Task: estimate the ωB97X-D3(BJ) result for gaseous MoCl4(NMe2) (name: tetrachloro(dimethylamido)molybdenum).
Answer: charge on the Mo atom from Hirshfeld population analysis (HPA) 0.70 e, partial charge per Cl atom (Hirshfeld) -0.22 e, net Hirshfeld charge on the dimethylamide ligand 0.16 e, net Hirshfeld spin population at the Mo site 0.83, spin population (Hirshfeld) of each chlorine atom 0.05 and integrated spin density on the dimethylamido moiety (Hirshfeld partitioning) -0.03

Task: estimate the rev-vdW-DF2 result for SiH2N(CH3)2(ads) → N(CH3)2(ads) + SiH2(ads) on IrSi(011) with Si termination, axes b < a < c (remark: this method missed its lab check).
Answer: activation energy from the adsorbed reactant 0.54 eV

Q: What does r2SCAN on PBEsol geometries give for amorphous WC (melt-quenched) (remark: some light atoms bonded to each other; a learned potential made the glass)?
A: The W share of the Fermi-level PDOS (approx.) is 88 % and the C share of the Fermi-level PDOS (approx.) is 12 %.

Q: What does scalar-relativistic r2SCAN give for an isolated pair of neutral He and Ti atoms (lowest electronic state found, spin-unrestricted)?
A: The N↑ − N↓ at 0.25 Å separation is 4, the N↑ − N↓ at 0.3 Å separation is 4, the N↑ − N↓ at 0.35 Å separation is 4, the N↑ − N↓ at 0.4 Å separation is 2, the N↑ − N↓ at 0.45 Å separation is 2 and the N↑ − N↓ at 0.5 Å separation is 2.

Task: estimate the optB88-vdW//r2SCAN+rVV10 result for bis(ethylcyclopentadienyl)ruthenium adsorbed on a full inhibitor layer of hexamethyldisilazane (bound by SiMe3(NHSiMe3) + H* → SiC3H9* + SiC3H11N; 2.8 per nm²), less one molecule per cell, on amorphous SiO2 with 4.1 OH per nm² (1.45 nm² cell) (remark: not checked against measurements; one patch of a glass that a learned potential made; the slab has a lower form).
Answer: non-dissociative adsorption energy (negative if bound) -1.00 eV

Task: estimate the HISS result for Ta(i) in monoclinic hafnia (net spin 0 μB at charge +5 and 1 μB at charge +4) (remark: the same atoms are lower as another defect; an unsure charge correction; such values missed their lab check).
Answer: classical (Franck-Condon) emission energy for radiative electron capture at charge +5 2.87 eV and vertical optical ionization energy, electron to the conduction band, initial charge state +4 4.89 eV

Q: What does ωB97X-D3(BJ) give for the pre-reactive complex of the abstraction AlH(CH3)2 + NH2 → AlH(CH2)(CH3) + NH3 in the gas phase (doublet)?
A: The sum of atomic spin populations over the first reactant is 0.50.

Q: What does PBE0-D3(BJ) give for the gas-phase reaction InMe2(CH2tBu) → InMe2 + CH2tBu?
A: The initial-state In-C bond length for the ligand that is lost is 2.178 Å, the total bond order to the leaving ligand (Wiberg-Mayer analysis) is 0.83, the compliance-based force constant of the bond that breaks is 175 N/m, the Bader charge of the leaving ligand in the reactant is -0.39 e and the ΔE_elec for dissociation into unrelaxed fragments is 290 kJ mol⁻¹.

Task: estimate the r2SCAN result for an In atom (bonded to 6 O; 3.65 Å from the defect) at an O vacancy (charge 0; the missing O was bonded to 2 In and 1 Ga; nearest metals Ga at 1.7 Å, In at 1.9 Å, In at 2.7 Å, In at 3.5 Å and In at 3.6 Å) in amorphous InGaZnO4 (remark: such values missed their lab check, which had only other elements; a learned potential made the glass).
Answer: quadrupole coupling constant C_Q of ¹¹⁵In 140 MHz and quadrupolar asymmetry parameter ηQ 0.18

Q: What does transition-state theory on HSE06-D3(BJ)//r2SCAN+rVV10 give for the reaction MoCl5 → MoCl4* + Cl* at a full inhibitor layer of acetylacetone (enol) (bound by Hacac + OH* → C5H7O2* + H2O; 3.1 per nm²) on non-crystalline Ta2O5 with 4.7 surface OH groups per square nanometer (1.27 nm² cell, gas at 10 Pa) (remark: not checked against measurements; a product has no bond to the surface, and might desorb; a surface atom is drawn up, over an unknown barrier; from a constrained structure, not a true saddle; one patch of a glass that a learned potential made; other bonds change too; the product can fall back, so it assumes a further step that takes 1 s; the slab has a lower form; with estimated vibrations)?
A: The log10 of the site-normalized net reaction rate in s⁻¹ at 250 °C, with competing channels neglected is 4.1, the log10 of the site-normalized net reaction rate in s⁻¹ at 400 °C, with competing channels neglected is 3.6 and the log10 of the site-normalized net reaction rate in s⁻¹ at 550 °C, with competing channels neglected is 2.8.

Q: What does B3LYP-D4/C-PCM with no outer waters give for the aqueous [Sn(OH)5(H2O)]⁻ ion (octahedral, singlet)?
A: The O–H bond length for the most positively charged H is 0.972 Å, the vibrational zero-point energy is 230.0 kJ mol⁻¹ and the CN(Sn) is 6.

Task: estimate the ωB97M-V//ωB97X-D3(BJ) result for the gas-phase dissociation NHSiMe3 → (CH3)2SiNH + CH3 (parent molecule: trimethylsilylaminyl radical) (remark: not checked against measurements).
Answer: 0 K bond dissociation energy 1.81 eV

Task: estimate the r2SCAN+rVV10//rev-vdW-DF2 result for an adlayer of RuCp on Ru(10-15) (1.69 nm² cell) (remark: not checked against measurements).
Answer: E_f per adsorbate at 0.6 nm⁻² (average, referenced to Ru(s), CH4(g) and H2(g)) 4.30 eV, E_f per adsorbate at 1.2 nm⁻² (average, referenced to Ru(s), CH4(g) and H2(g)) 4.36 eV, E_f per adsorbate at 1.8 nm⁻² (average, referenced to Ru(s), CH4(g) and H2(g)) 4.48 eV, E_f per adsorbate at 2.4 nm⁻² (average, referenced to Ru(s), CH4(g) and H2(g)) 4.56 eV, E_f per adsorbate at 3.0 nm⁻² (average, referenced to Ru(s), CH4(g) and H2(g)) 4.82 eV and E_f per adsorbate at 3.5 nm⁻² (average, referenced to Ru(s), CH4(g) and H2(g)) 5.00 eV

Q: What does LAK + Boltzmann transport with a constant mean free path give for YGaI [P-3m1, trigonal] (r2SCAN structure) (remark: the same calculation in r2SCAN missed its lab check; without dispersion, so weakly bound layers or chains may lie too far apart; so anisotropic that a polycrystal's value can lie far from the mean)?
A: The apparent carrier concentration from the magnitude of the mean Hall coefficient at 295 K is 0.491 ×10²² cm⁻³ and the μH/λ at 295 K (mean free path λ in nm) is 1.19 cm²/(V s).

Task: estimate the rev-vdW-DF2 result for CHCC* on Si/Ti-terminated Ti5Si3(0001) (remark: this method missed its lab check; the program warned about an electronic state).
Answer: ΔE_form (ref. CH4(g) and H2(g)) 2.66 eV

Task: estimate the r2SCAN-D4//PBE0-D3(BJ) result for the gas-phase reaction Pt(CH3)2(CO)2 → Pt(CH3)2(CO) + CO (remark: not checked against measurements).
Answer: ΔrH(298 K) 157.2 kJ mol⁻¹

Q: What does PW6B95-D3(BJ)//ωB97X-D3(BJ) give for the reactant-side complex (gas-phase ligand exchange, RhCl(CO)2 + Al(C2H5)3 → Rh(C2H5)(CO)2 + Al(C2H5)2Cl) (singlet) (remark: not checked against measurements)?
A: The enthalpy change from the free reactants at 298 K is -141.6 kJ mol⁻¹.

Task: estimate the PBE0-D3(BJ)//ωB97X-D3(BJ) result for the gas-phase dissociative electron attachment e⁻ + SiMe2(NEtMe) → SiMe(NEtMe) + CH3⁻ (remark: not checked against measurements).
Answer: thermodynamic threshold energy at 0 K 2.25 eV

Task: estimate the r2SCAN-D4//ωB97X-D3(BJ) result for gaseous MeNH2 (name: methylamine) (remark: this method's mean absolute error is over its lab check's limit).
Answer: vertical ionisation energy (VIE) 9.43 eV

Q: What does HSE06 (partly with r2SCAN force constants) + T-matrix and Boltzmann transport give for Li(In) in indium(III) arsenide (charge -2, no free-carrier scattering) (remark: the same calculation in r2SCAN missed its lab check on dopants that give free carriers; the defect's scattering is probably a little low; the change in the bonds probably reaches beyond the atoms calculated)?
A: The critical defect density nc for a 10% loss of lattice thermal conductivity (LTC) at room temperature is 7.3e+18 cm^-3 and the critical defect density nc for a 50% loss of lattice thermal conductivity (LTC) at room temperature is 1.1e+20 cm^-3.

Q: What does HSE06 give for Os(Si) in 4H-silicon carbide [P63mc, hexagonal] (on the hexagonal site of Si, net spin 0 μB at charge 0 and 1 μB at charge -1) (remark: such energies were too low in their lab check)?
A: The classical (Franck-Condon) emission energy for radiative electron capture at charge 0 is 0.08 eV, the vertical optical ionization energy, electron to the conduction band, initial charge state -1 is 0.60 eV, the vertical PL energy, valence band hole captured by the defect at q = -1 is 2.54 eV and the Franck-Condon photoionization energy for hole release from charge 0 is 3.06 eV.

Task: estimate the DD-RSH-CAM result for W(i) in ordered Hf0.5Zr0.5O2 [Cmmm, orthorhombic] (remark: a lower state may be missing; this method missed its lab check on levels).
Answer: zero-phonon line (ZPL) for electron capture at q = +5 3.27 eV, Franck–Condon shift for electron capture at charge +5 1.09 eV, mean phonon energy Eph for capture of an electron by the +5 charge state 84 meV, lower-bound Huang-Rhys factor for capture of an electron by the defect with charge +5 13.0, classical electron capture barrier for charge state +5 1.09 eV and peak photon energy emitted if electron capture by the +5 charge state is radiative 2.18 eV

Task: estimate the harmonic transition-state theory on r2SCAN+rVV10//rev-vdW-DF2 result for Co(CO)3(a) → Co(CO)2(a) + CO(a), CoAl(110), Al/Co termination (remark: the same calculation in rev-vdW-DF2 missed its lab check on barriers; the energy of spin polarization is rev-vdW-DF2's; may be too high, as its change with spin is borrowed; an earlier saddle may be higher; the slab's lower magnetic state isn't used).
Answer: lg(k_fwd/s⁻¹) at 200 °C 9.5, lg(k_fwd/s⁻¹) at 300 °C 10.1, lg(k_fwd/s⁻¹) at 400 °C 10.6 and log10 of the reverse rate coefficient in s⁻¹ per surface site at 300 °C, for unit coverages of the reacting species 3.0

Task: estimate the HSE06 on r2SCAN geometries result for an O atom (bonded to 1 In and 2 Ga; 3.99 Å from the defect) at an O vacancy (charge +2; the missing O was bonded to 3 Ga; nearest metals Ga at 2.1 Å, Ga at 2.6 Å, Ga at 2.7 Å, Ga at 3.1 Å and Ga at 3.4 Å) in amorphous indium-gallium oxide (1:5 In:Ga) (remark: such values missed their lab check; a learned potential made the glass; includes a lasting rearrangement of the glass; the sign means little, as η is near 1).
Answer: ¹⁷O quadrupolar coupling constant C_Q -2.56 MHz